First-principles data

| formula | space group | method | elastic constant (C11) [GPa] | elastic constant (C12) [GPa] | elastic constant (C13) [GPa] | elastic constant (C33) [GPa] | elastic constant (C44) [GPa] |
|---|---|---|---|---|---|---|---|
| 2H-barium manganite | P6_3/mmc | r²SCAN+U | 165 | 62.8 | 28.4 | 274 | 3.8 |